DFT results

Compound & Symmetry & Case & Method & Remark & Electron effective mass [m0] \\
\hline
YAgSe$_{2}$ & P2$_{1}$2$_{1}$2$_{1}$, #19 & - & DFT (PBEsol) & - & 1.08 \\
TiSi$_{2}$O$_{6}$ & C2, #5 & +1.5% biaxial strain in the (001) plane & LDA+U & doubtful & 3.42 \\